Relaxed structures from a DFT study of these cases:
- an O vacancy with added 2 H near the interface of SiO2 on the polar faces of 4H-SiC
- an O vacancy near the interface of SiO2 on the polar faces of 4H-SiC

They can include metastable forms and reference structures, such as a clean host or a free molecule. Learned potentials proposed many of the starting structures, and made any amorphous part.

A periodic cell (C91H10O62Si120), relaxed in r2SCAN:
283
Lattice="11.0972 0 0 -0.4268 11.089 0 -0.8096 0.6209 25.9901" pbc="T T T"
C 4.024 4.65 0.499
C 4.91 1.649 0.632
C 0.923 5.4 0.623
C 3.165 7.657 0.576
C 1.855 2.409 0.717
C 9.916 3.063 0.689
C 6.161 6.854 0.733
C 8.261 9.047 0.726
C 2.289 10.606 0.74
C 10.821 0.152 0.758
C 7.897 0.985 0.842
C 6.991 3.885 0.795
C 9.193 6.034 0.829
C 0.159 8.319 0.817
C 5.285 9.825 0.806
Si 2.696 5.874 1.12
Si 3.526 2.884 1.195
Si 0.591 3.579 1.223
Si 1.441 0.765 1.345
Si 5.705 5.125 1.317
Si 7.87 7.319 1.341
Si 4.878 8.092 1.35
Si 1.874 8.868 1.32
Si 7.007 10.306 1.349
Si 6.552 2.168 1.387
Si 8.704 4.309 1.409
Si 9.969 9.546 1.387
Si 4.007 11.067 1.355
Si 9.599 1.385 1.492
Si -0.237 6.611 1.476
C 2.73 5.866 3.088
C 3.606 2.914 3.155
C 0.572 3.647 3.183
C 5.704 5.118 3.205
C 7.871 7.319 3.23
C 4.86 8.079 3.221
C 1.892 8.823 3.213
C 7.011 10.305 3.239
C 4.012 11.051 3.237
C 1.444 0.681 3.252
C 9.582 1.41 3.329
C 6.563 2.159 3.264
C 8.704 4.354 3.276
C -0.244 6.596 3.309
C 9.982 9.543 3.265
Si 3.155 1.199 3.844
Si 2.303 4.134 3.771
Si 4.421 6.346 3.817
Si 1.483 7.09 3.841
Si 6.143 0.435 3.877
Si 0.196 1.929 3.887
Si 8.274 2.638 3.902
Si 5.276 3.393 3.853
Si 10.423 4.851 3.879
Si 7.419 5.598 3.858
Si 9.565 7.825 3.896
Si 6.579 8.567 3.85
Si 3.587 9.323 3.86
Si 0.604 10.053 3.872
Si 8.713 10.771 3.907
C 2.318 4.137 5.708
C 4.433 6.35 5.724
C 1.479 7.086 5.74
C 6.574 8.565 5.745
C 6.15 0.424 5.766
C 3.167 1.183 5.755
C 0.185 1.916 5.778
C 8.277 2.638 5.78
C 5.294 3.391 5.754
C 10.423 4.861 5.765
C 7.424 5.604 5.75
C 9.566 7.821 5.777
C 3.591 9.313 5.757
C 0.607 10.039 5.772
C 8.71 10.768 5.786
Si 1.464 0.683 6.391
Si 9.568 1.409 6.385
Si 6.566 2.147 6.384
Si 3.589 2.905 6.375
Si 0.622 3.641 6.37
Si 8.711 4.369 6.374
Si 5.711 5.119 6.363
Si 2.742 5.849 6.371
Si -0.233 6.588 6.366
Si 7.85 7.333 6.371
Si 4.865 8.072 6.371
Si 1.891 8.808 6.386
Si 9.998 9.544 6.401
Si 7 10.285 6.398
Si 4.016 11.036 6.39
C 5.713 5.12 8.248
C -0.225 6.59 8.247
C 7.85 7.339 8.247
C 1.463 0.679 8.289
C 9.566 1.4 8.261
C 6.567 2.135 8.268
C 3.596 2.895 8.282
C 0.63 3.637 8.256
C 8.717 4.366 8.254
C 2.744 5.848 8.275
C 4.872 8.071 8.268
C 1.893 8.804 8.28
C 9.999 9.544 8.287
C 7.002 10.286 8.291
C 4.019 11.028 8.289
Si 6.979 3.866 8.843
Si 9.151 6.12 8.833
Si 7.862 0.925 8.919
Si 4.867 1.661 8.938
Si 1.895 2.409 8.921
Si 10.027 3.115 8.853
Si 4.019 4.616 8.916
Si 1.04 5.353 8.909
Si 6.151 6.838 8.893
Si 3.175 7.572 8.915
Si 0.185 8.308 8.904
Si 8.285 9.053 8.909
Si 5.295 9.791 8.923
Si 2.316 10.531 8.914
Si -0.676 11.275 8.911
C 10.04 3.099 10.718
C 6.975 3.853 10.697
C 9.153 6.123 10.684
C 7.868 0.926 10.833
C 1.896 2.414 10.832
C 4.028 4.615 10.827
C 1.042 5.348 10.823
C 6.156 6.834 10.793
C 3.183 7.572 10.825
C 0.184 8.3 10.798
C 8.287 9.049 10.806
C 5.3 9.788 10.83
C 2.315 10.529 10.806
C -0.679 11.279 10.807
C 4.869 1.656 10.87
Si 8.722 4.358 11.113
Si 1.462 0.68 11.414
Si 5.761 5.096 11.397
Si -0.266 6.565 11.404
Si 7.873 7.303 11.397
Si 1.887 8.803 11.424
Si 10.004 9.547 11.406
Si 7.012 10.281 11.448
Si 9.577 1.429 11.461
Si 6.595 2.167 11.456
Si 3.591 2.906 11.499
Si 0.594 3.626 11.459
Si 2.755 5.849 11.457
Si 4.892 8.064 11.468
Si 4.011 11.002 11.478
C 8.73 4.338 12.839
C 1.469 0.679 13.274
C 5.807 5.08 13.281
C -0.291 6.534 13.309
C 7.894 7.271 13.297
C 1.873 8.797 13.304
C 10.01 9.559 13.281
C 7.016 10.277 13.34
C 9.575 1.451 13.448
C 6.611 2.174 13.396
C 0.557 3.627 13.417
C 2.776 5.861 13.367
C 4.914 8.054 13.414
C 4.011 10.981 13.4
C 3.576 2.923 13.463
Si 7.629 5.439 13.812
Si 8.347 2.878 13.897
Si 10.188 4.794 13.864
Si 4.547 6.299 13.932
Si 1.414 7.073 13.906
Si 9.591 7.814 13.86
Si 0.613 10.046 13.894
Si 6.16 0.421 13.965
Si 3.158 1.15 13.961
Si 0.218 1.876 14
Si 5.339 3.411 13.969
Si 2.242 4.195 14.04
Si 6.656 8.524 13.977
Si 3.554 9.217 14.036
Si 8.722 10.774 13.951
C 8.711 4.407 15.165
H 1.257 7.147 15.354
O 9.537 7.938 15.494
O 0.674 10.214 15.544
O 6.04 0.39 15.583
O 2.961 1.036 15.596
O 5.501 3.617 15.607
O 4.784 6.161 15.567
O 6.984 8.552 15.615
O 8.727 10.507 15.588
O 0.427 1.664 15.666
O 1.998 4.476 15.661
O 3.346 8.94 15.661
Si 1.536 0.552 16.218
Si 8.483 8.992 16.151
H 8.693 4.448 16.251
Si 5.183 4.909 16.529
Si 6.217 0.702 17.138
H 10.386 1.703 17.083
Si 2.402 5.13 17.09
O 2.446 6.745 17.107
Si 3.104 8.233 17.112
O 7.433 1.753 17.292
O 3.878 4.566 17.424
O 4.879 1.397 17.748
O 6.272 5.272 17.666
O 8.756 8.909 17.723
O 4.563 8.146 17.8
O 1.24 11.511 17.82
O 9.998 1.463 17.938
O 6.098 10.369 17.87
O 2.118 9.101 18.063
O 1.488 4.569 18.307
Si 8.587 2.077 18.374
O 8.706 3.695 18.554
O 8.938 6.407 18.704
Si 5.594 9.04 18.654
Si 1.488 10.322 18.914
Si 8.41 7.924 18.953
Si 4.553 2.178 19.132
O 6.801 8.056 19.107
O 2.987 2.564 19.238
Si 5.874 5.007 19.255
O 5.482 3.449 19.393
Si 8.686 5.008 19.502
Si 1.861 3.647 19.594
O 0.055 10.008 19.587
O 8.126 1.324 19.736
H 4.824 5.897 19.742
O 4.842 9.54 19.983
O 0.502 2.93 20.104
O 7.213 5.188 20.151
O 2.484 10.649 20.171
O 4.949 1.145 20.301
O 9.147 8.462 20.286
O 9.783 4.786 20.671
Si 4.037 10.746 20.673
O 2.405 4.585 20.848
Si -0.967 9.645 20.773
Si 8.628 1.049 21.243
Si -0.542 3.47 21.234
O 9.219 10.867 21.292
O 9.512 2.344 21.654
O 0.867 6.511 21.77
O -0.064 9.04 22.008
Si 1.573 5.081 22.137
O 7.317 0.837 22.176
O 4.461 10.64 22.23
O 0.42 3.995 22.454
Si 0.41 7.717 22.733
Si 5.596 11.47 23.065
O 2.463 5.478 23.492
H 2.264 6.861 23.528
O 1.898 7.843 23.574
O 5.23 1.548 23.821
O 7.899 4.06 23.91
O -0.559 7.28 23.915
O 4.158 3.727 24.195
H 7.831 4.991 24.153
O 2.66 1.612 24.298
O 9.553 2.047 24.261
H -0.727 4.821 24.262
O 4.931 6.128 24.267
O 2.193 10.161 24.277
O 6.145 10.55 24.258
O -0.053 11.405 24.294
O 6.842 8.163 24.381
O 4.205 8.536 24.367
O 8.721 10.391 24.351
Si 4.096 2.217 24.741
Si 3.667 5.156 24.656
Si 2.675 8.747 24.796
Si 10.003 0.621 24.889
Si 5.404 7.562 24.882
Si 7.349 9.678 24.867
Si 1.429 11.447 24.903
Si 8.499 3.037 25.01
Si -0.828 6.073 25.002
O 7.306 1.936 25.421
O 8.686 6.429 25.389
H 6.21 4.466 25.691
H -0.698 8.895 25.712
H 4.518 10.486 25.706

A periodic cell (C91H10O62Si120), relaxed in r2SCAN:
283
Lattice="11.0972 0 0 -0.4268 11.089 0 -0.8096 0.6209 25.9901" pbc="T T T"
C 4.027 4.65 0.502
C 4.916 1.649 0.631
C 0.922 5.402 0.618
C 3.17 7.657 0.58
C 1.86 2.41 0.717
C 9.917 3.068 0.678
C 6.168 6.854 0.735
C 8.266 9.049 0.73
C 2.296 10.607 0.743
C 10.827 0.152 0.761
C 7.902 0.982 0.847
C 6.996 3.888 0.794
C 9.199 6.049 0.848
C 0.165 8.32 0.822
C 5.291 9.825 0.81
Si 2.694 5.873 1.119
Si 3.53 2.886 1.196
Si 0.596 3.585 1.217
Si 1.447 0.766 1.346
Si 5.711 5.126 1.318
Si 1.879 8.868 1.323
Si 6.559 2.172 1.385
Si 8.707 4.319 1.403
Si 7.875 7.323 1.353
Si 4.884 8.09 1.352
Si 9.974 9.545 1.391
Si 7.012 10.305 1.356
Si 4.014 11.067 1.358
Si 9.604 1.387 1.492
Si -0.231 6.612 1.485
C 2.734 5.867 3.09
C 3.611 2.915 3.156
C 0.576 3.649 3.181
C 5.709 5.12 3.208
C 7.874 7.324 3.239
C 4.865 8.08 3.224
C 1.898 8.825 3.216
C 7.016 10.306 3.244
C 4.018 11.053 3.239
C 1.45 0.683 3.254
C 9.587 1.414 3.329
C 6.569 2.161 3.263
C 8.71 4.357 3.275
C -0.235 6.599 3.318
C 9.988 9.544 3.269
Si 3.161 1.201 3.846
Si 2.307 4.136 3.771
Si 4.425 6.347 3.819
Si 1.49 7.092 3.846
Si 6.149 0.438 3.878
Si 0.202 1.932 3.887
Si 8.28 2.643 3.901
Si 5.282 3.396 3.853
Si 10.428 4.854 3.88
Si 7.425 5.6 3.86
Si 9.571 7.827 3.901
Si 6.583 8.569 3.857
Si 3.593 9.325 3.862
Si 0.61 10.055 3.874
Si 8.718 10.773 3.908
C 2.323 4.139 5.709
C 4.438 6.352 5.727
C 1.485 7.088 5.745
C 6.155 0.427 5.768
C 3.173 1.185 5.757
C 0.19 1.918 5.779
C 8.283 2.641 5.781
C 5.299 3.393 5.755
C 10.428 4.862 5.768
C 7.429 5.606 5.753
C 9.572 7.823 5.781
C 6.578 8.568 5.751
C 3.597 9.316 5.759
C 0.612 10.041 5.775
C 8.716 10.771 5.788
Si 1.469 0.685 6.393
Si 9.573 1.412 6.386
Si 6.572 2.149 6.386
Si 3.594 2.907 6.376
Si 0.627 3.643 6.372
Si 8.717 4.371 6.375
Si 5.716 5.121 6.364
Si 2.748 5.851 6.373
Si -0.227 6.589 6.369
Si 7.855 7.335 6.373
Si 4.87 8.074 6.374
Si 1.897 8.811 6.389
Si 10.003 9.546 6.404
Si 7.005 10.288 6.4
Si 4.021 11.039 6.392
C 7.855 7.341 8.25
C 1.469 0.682 8.291
C 9.571 1.403 8.263
C 6.573 2.137 8.27
C 3.602 2.897 8.284
C 0.635 3.639 8.258
C 8.723 4.368 8.257
C 5.718 5.123 8.251
C 2.75 5.85 8.279
C -0.22 6.592 8.251
C 4.877 8.073 8.271
C 1.899 8.807 8.283
C 10.004 9.546 8.29
C 7.007 10.289 8.294
C 4.024 11.03 8.292
Si 6.985 3.868 8.845
Si 9.156 6.122 8.835
Si 7.868 0.928 8.92
Si 4.872 1.663 8.939
Si 1.9 2.412 8.923
Si 10.032 3.117 8.855
Si 4.024 4.618 8.918
Si 1.045 5.356 8.911
Si 6.156 6.84 8.896
Si 3.179 7.574 8.918
Si 0.191 8.31 8.906
Si 8.29 9.055 8.911
Si 5.3 9.793 8.925
Si 2.321 10.533 8.916
Si -0.671 11.277 8.913
C 10.045 3.102 10.72
C 6.979 3.855 10.699
C 9.158 6.125 10.687
C 7.873 0.928 10.835
C 1.901 2.416 10.834
C 4.033 4.617 10.83
C 1.047 5.35 10.826
C 6.161 6.836 10.796
C 3.187 7.574 10.828
C 0.188 8.302 10.801
C 8.292 9.051 10.809
C 5.305 9.79 10.833
C 2.32 10.531 10.808
C -0.674 11.281 10.809
C 4.874 1.658 10.872
Si 8.727 4.36 11.115
Si 1.467 0.682 11.415
Si 5.766 5.099 11.399
Si -0.261 6.567 11.406
Si 7.878 7.305 11.399
Si 1.892 8.806 11.426
Si 10.009 9.549 11.408
Si 7.017 10.284 11.449
Si 9.582 1.431 11.462
Si 6.6 2.169 11.458
Si 3.596 2.908 11.5
Si 0.599 3.628 11.461
Si 2.759 5.851 11.46
Si 4.897 8.066 11.47
Si 4.016 11.004 11.479
C 8.735 4.341 12.841
C 1.474 0.681 13.276
C 5.812 5.082 13.285
C -0.286 6.537 13.312
C 7.899 7.273 13.3
C 1.878 8.8 13.306
C 10.014 9.561 13.283
C 7.02 10.279 13.342
C 6.616 2.176 13.398
C 0.562 3.63 13.419
C 2.781 5.863 13.37
C 4.918 8.056 13.417
C 4.016 10.983 13.403
C 9.58 1.454 13.45
C 3.581 2.925 13.466
Si 7.633 5.441 13.814
Si 8.352 2.88 13.898
Si 10.193 4.796 13.866
Si 4.551 6.301 13.935
Si 1.419 7.076 13.908
Si 9.596 7.816 13.863
Si 0.617 10.048 13.896
Si 6.165 0.423 13.966
Si 3.163 1.152 13.962
Si 0.223 1.879 14.001
Si 5.344 3.413 13.971
Si 2.247 4.196 14.042
Si 6.661 8.527 13.979
Si 3.558 9.219 14.038
Si 8.727 10.777 13.952
C 8.716 4.409 15.167
H 1.262 7.151 15.357
O 9.541 7.941 15.498
O 0.678 10.217 15.546
O 6.044 0.392 15.585
O 2.966 1.038 15.598
O 5.503 3.618 15.61
O 4.788 6.163 15.571
O 6.987 8.556 15.618
O 8.731 10.51 15.591
O 0.432 1.667 15.667
O 2.005 4.476 15.665
O 3.349 8.941 15.664
Si 1.541 0.554 16.219
Si 8.486 8.996 16.152
H 8.698 4.449 16.253
Si 5.186 4.91 16.531
Si 6.219 0.706 17.139
H 10.392 1.706 17.072
Si 2.405 5.131 17.095
O 2.449 6.746 17.112
Si 3.106 8.235 17.114
O 7.435 1.757 17.295
O 3.883 4.569 17.431
O 4.882 1.405 17.748
O 6.278 5.268 17.67
O 8.757 8.915 17.725
O 1.672 0.425 17.821
O 4.565 8.149 17.804
O 10.005 1.471 17.929
O 6.097 10.375 17.876
O 2.121 9.103 18.066
O 1.492 4.569 18.312
Si 8.595 2.08 18.37
O 8.712 3.699 18.555
O 8.932 6.415 18.709
Si 5.594 9.044 18.658
Si 1.491 10.326 18.915
Si 8.409 7.935 18.957
Si 4.551 2.179 19.133
O 6.801 8.061 19.111
O 2.984 2.559 19.239
Si 5.875 5.008 19.257
O 5.476 3.453 19.407
Si 8.689 5.013 19.5
Si 1.862 3.644 19.598
O 0.057 10.015 19.588
O 8.141 1.321 19.733
H 4.833 5.906 19.745
O 4.842 9.542 19.988
O 0.499 2.93 20.107
O 7.216 5.174 20.159
O 2.486 10.653 20.174
O 4.952 1.147 20.301
O 9.145 8.477 20.289
O 9.787 4.796 20.669
Si 4.038 10.749 20.676
Si -0.959 9.65 20.778
O 2.41 4.575 20.854
Si 8.638 1.053 21.242
Si -0.54 3.481 21.235
O 9.236 10.882 21.302
O 9.491 2.371 21.657
O 0.886 6.516 21.76
O -0.053 9.04 22.005
Si 1.579 5.083 22.14
O 7.321 0.862 22.176
O 4.466 10.647 22.233
O 0.418 4.003 22.455
Si 0.414 7.712 22.73
Si 5.601 11.473 23.068
H 7.362 3.763 23.236
O 2.462 5.473 23.497
H 2.26 6.858 23.54
O 1.896 7.84 23.584
O 5.25 1.573 23.807
O -0.566 7.263 23.893
O 7.888 4.097 23.967
O 4.164 3.729 24.194
O 2.675 1.603 24.293
O 9.574 2.042 24.263
H -0.762 4.815 24.279
O 4.925 6.13 24.265
O 2.204 10.158 24.279
O 6.153 10.559 24.259
O -0.043 11.397 24.296
O 6.841 8.173 24.376
O 4.21 8.535 24.372
O 8.726 10.391 24.353
Si 4.103 2.219 24.742
Si 3.668 5.157 24.661
Si 2.682 8.744 24.801
Si 10.014 0.614 24.894
Si 5.414 7.558 24.882
Si 7.353 9.677 24.87
Si 1.44 11.443 24.906
Si 8.508 3.022 25.011
Si -0.862 6.078 24.998
O 7.322 1.915 25.423
O 8.695 6.506 25.416
H 6.24 4.496 25.69
H -0.693 8.889 25.717
H 4.525 10.484 25.709

A periodic cell (C91H10O62Si120), relaxed in r2SCAN:
283
Lattice="11.0972 0 0 -0.4268 11.089 0 -0.8096 0.6209 25.9901" pbc="T T T"
C 4.065 4.652 0.539
C 4.927 1.639 0.628
C 10.84 0.149 0.735
C 1.891 2.402 0.695
C 9.988 3.085 0.707
C 6.153 6.87 0.699
C 3.16 7.633 0.65
C 8.275 9.044 0.692
C 2.308 10.577 0.731
C 7.938 1.033 0.763
C 7.028 3.899 0.781
C 1.064 5.379 0.806
C 9.207 6.063 0.795
C 0.18 8.314 0.797
C 5.296 9.821 0.779
Si 3.559 2.886 1.196
Si 1.473 0.754 1.318
Si 0.66 3.589 1.257
Si 5.739 5.136 1.313
Si 2.784 5.875 1.264
Si 7.866 7.328 1.327
Si 4.873 8.097 1.336
Si 1.889 8.849 1.344
Si 7.024 10.326 1.283
Si 4.021 11.055 1.344
Si 6.577 2.183 1.352
Si 8.742 4.327 1.381
Si -0.193 6.595 1.427
Si 9.987 9.535 1.36
Si 9.633 1.397 1.468
C 1.47 0.682 3.236
C 6.594 2.166 3.236
C 3.634 2.914 3.159
C 0.617 3.643 3.206
C 5.741 5.128 3.206
C 2.79 5.867 3.179
C 7.887 7.331 3.216
C 4.887 8.086 3.22
C 1.909 8.824 3.23
C 10.004 9.546 3.244
C 7.037 10.323 3.193
C 4.035 11.05 3.228
C 9.608 1.416 3.306
C 8.742 4.372 3.253
C -0.216 6.598 3.284
Si 3.181 1.199 3.836
Si 5.308 3.4 3.841
Si 2.342 4.132 3.803
Si 7.451 5.608 3.848
Si 4.471 6.358 3.848
Si 6.602 8.583 3.829
Si 6.169 0.443 3.852
Si 0.226 1.929 3.88
Si 8.304 2.65 3.877
Si 10.46 4.859 3.869
Si 1.506 7.09 3.854
Si 9.592 7.825 3.874
Si 3.611 9.324 3.858
Si 0.624 10.056 3.864
Si 8.735 10.776 3.88
C 6.176 0.431 5.749
C 5.322 3.396 5.747
C 2.348 4.137 5.727
C 7.454 5.611 5.743
C 4.471 6.359 5.745
C 1.501 7.089 5.75
C 6.601 8.578 5.732
C 3.191 1.185 5.751
C 0.209 1.917 5.773
C 8.305 2.647 5.762
C 10.451 4.866 5.76
C 9.592 7.825 5.763
C 3.616 9.317 5.757
C 0.628 10.045 5.767
C 8.733 10.774 5.767
Si 1.487 0.686 6.386
Si 9.591 1.414 6.371
Si 6.594 2.152 6.371
Si 3.619 2.905 6.376
Si 0.647 3.643 6.368
Si 8.74 4.375 6.364
Si 5.744 5.123 6.363
Si 2.771 5.855 6.375
Si -0.21 6.593 6.363
Si 7.876 7.342 6.358
Si 4.896 8.083 6.371
Si 1.914 8.815 6.383
Si 10.019 9.549 6.388
Si 7.025 10.293 6.384
Si 4.042 11.041 6.382
C 8.741 4.37 8.248
C 5.739 5.123 8.25
C -0.204 6.595 8.245
C 7.873 7.345 8.238
C 1.487 0.685 8.286
C 9.588 1.405 8.252
C 6.592 2.139 8.259
C 3.622 2.898 8.283
C 0.653 3.641 8.255
C 2.769 5.854 8.28
C 4.897 8.079 8.269
C 1.916 8.811 8.279
C 10.02 9.549 8.279
C 7.025 10.293 8.283
C 4.044 11.034 8.285
Si 10.05 3.119 8.847
Si 7.004 3.869 8.838
Si 9.172 6.126 8.826
Si 7.886 0.93 8.909
Si 4.892 1.665 8.933
Si 1.919 2.414 8.918
Si 4.044 4.62 8.915
Si 1.062 5.359 8.906
Si 6.175 6.844 8.888
Si 3.198 7.579 8.913
Si 0.207 8.314 8.897
Si 8.307 9.059 8.899
Si 5.319 9.798 8.918
Si 2.339 10.537 8.91
Si -0.654 11.28 8.902
C 10.061 3.105 10.714
C 6.996 3.857 10.694
C 9.172 6.128 10.679
C 7.889 0.932 10.827
C 1.917 2.419 10.832
C 4.048 4.619 10.828
C 1.062 5.352 10.823
C 6.177 6.839 10.791
C 3.203 7.577 10.825
C 0.203 8.306 10.793
C 8.306 9.054 10.799
C 5.32 9.794 10.828
C 2.335 10.535 10.804
C -0.658 11.284 10.801
C 4.891 1.66 10.869
Si 8.743 4.364 11.108
Si 1.482 0.685 11.411
Si 5.782 5.101 11.393
Si -0.247 6.571 11.398
Si 7.893 7.309 11.39
Si 1.906 8.809 11.419
Si 10.024 9.553 11.398
Si 7.032 10.288 11.44
Si 9.598 1.435 11.452
Si 6.616 2.172 11.451
Si 3.612 2.909 11.497
Si 0.614 3.631 11.456
Si 2.775 5.853 11.456
Si 4.912 8.069 11.463
Si 4.03 11.007 11.475
C 8.75 4.345 12.835
C 1.486 0.684 13.275
C 5.826 5.086 13.282
C -0.274 6.54 13.305
C 7.912 7.278 13.293
C 1.889 8.803 13.3
C 10.026 9.565 13.274
C 7.033 10.284 13.334
C 9.594 1.459 13.441
C 6.63 2.18 13.394
C 0.576 3.632 13.42
C 2.794 5.865 13.37
C 4.93 8.06 13.414
C 4.028 10.986 13.401
C 3.594 2.925 13.468
Si 7.647 5.446 13.807
Si 8.366 2.884 13.89
Si 10.207 4.8 13.859
Si 4.565 6.304 13.931
Si 1.431 7.079 13.902
Si 9.608 7.82 13.852
Si 0.628 10.049 13.891
Si 8.74 10.784 13.938
Si 6.178 0.427 13.959
Si 3.174 1.152 13.966
Si 0.235 1.88 14
Si 5.358 3.416 13.968
Si 2.261 4.197 14.042
Si 6.673 8.532 13.969
Si 3.568 9.222 14.032
C 8.73 4.414 15.16
H 1.27 7.153 15.35
O 9.553 7.95 15.488
O 0.684 10.211 15.543
O 6.056 0.4 15.579
O 2.97 1.032 15.605
O 5.518 3.621 15.609
O 4.801 6.166 15.57
O 6.998 8.566 15.608
O 8.744 10.524 15.578
O 0.436 1.66 15.671
O 2.02 4.471 15.672
O 3.347 8.947 15.659
Si 8.498 9.009 16.134
Si 1.544 0.545 16.224
H 8.711 4.455 16.246
Si 5.205 4.914 16.528
Si 6.23 0.716 17.131
H 10.408 1.689 17.082
Si 2.426 5.136 17.092
O 2.453 6.748 17.107
Si 3.096 8.243 17.108
O 7.453 1.764 17.284
O 3.904 4.578 17.437
O 4.901 1.431 17.744
O 6.3 5.269 17.667
O 8.768 8.941 17.707
O 4.553 8.163 17.799
O 1.228 11.5 17.833
O 10.023 1.483 17.95
O 6.097 10.387 17.875
O 2.103 9.096 18.066
O 1.525 4.582 18.334
Si 8.605 2.093 18.361
O 8.75 3.713 18.548
Si 5.594 9.047 18.644
O 8.968 6.437 18.674
Si 8.407 7.95 18.922
Si 1.488 10.314 18.933
Si 4.599 2.184 19.144
O 6.797 8.04 19.052
O 3.036 2.589 19.281
Si 5.908 5.015 19.257
O 5.528 3.456 19.414
Si 8.715 5.045 19.464
Si 1.92 3.677 19.617
O 8.137 1.368 19.735
O 0.082 9.988 19.657
H 4.859 5.902 19.752
O 4.87 9.533 19.994
O 0.568 2.937 20.146
O 7.259 5.204 20.143
O 2.515 10.663 20.158
O 4.995 1.134 20.293
O 9.096 8.497 20.264
O 9.842 4.818 20.631
Si 4.061 10.742 20.677
Si -0.988 9.626 20.81
O 2.41 4.603 20.899
Si -0.564 3.467 21.148
Si 8.623 1.054 21.236
O 9.226 10.898 21.281
O 9.519 2.371 21.651
O 0.933 6.579 21.784
O -0.216 8.972 22.08
O 7.324 0.867 22.176
Si 1.711 5.244 22.191
O 4.479 10.652 22.235
O 0.424 4.03 22.483
Si 0.095 7.569 22.793
O 9.8 6.771 23.11
Si 5.59 11.513 23.067
H 0.316 3.616 23.366
O 2.467 5.449 23.567
O 5.242 1.621 23.778
O 8.373 4.397 23.983
O 1.062 7.758 24.089
O 4.079 3.703 24.222
O 2.69 1.501 24.277
O 9.676 2.102 24.256
Si 9.33 5.717 24.267
O 5.035 6.005 24.297
O 3.873 8.175 24.276
O 6.661 8.246 24.293
O 2.197 10.026 24.285
O 8.674 10.435 24.314
O 6.118 10.64 24.299
O -0.038 11.359 24.281
H -0.511 5.037 24.603
Si 4.081 2.196 24.741
Si 3.673 5.164 24.681
Si 5.282 7.528 24.829
Si 2.363 8.509 24.791
Si 7.302 9.692 24.839
Si 10.025 0.613 24.872
Si 1.46 11.327 24.883
Si 8.638 3.122 25.013
O 7.371 2.081 25.336
O 8.637 6.707 25.341
H 6.24 4.515 25.676
H 0.297 6.101 25.714
H -0.648 8.887 25.691
H 4.455 10.443 25.677
